Simulation summary

Compound & Symmetry & Theory & Softest optical mode frequency at q = 0 (negative if unstable) [cm-1] \\
\hline
CdHgTe₂ & P3m1 & DFT (LDA) & 22.56 \\